[DFT-r2SCAN] beryllium zinc telluride BeZnTe₂ (space group Pmc2₁, orthorhombic): harmonic mean of the directional hole effective masses = 0.355 m₀